First-principles data

When a Sn_Si center in 3C-carborundum (1 × 10²⁰ neutral defects per cubic centimeter) is calculated with r2SCAN + T-matrix and Boltzmann transport (remark: this method missed its lab check; may not be converged in the phonon mesh), the reduction of the lattice thermal conductivity at 300 K is 58 % and the added thermal resistivity at 300 K is 2.8 m K/kW.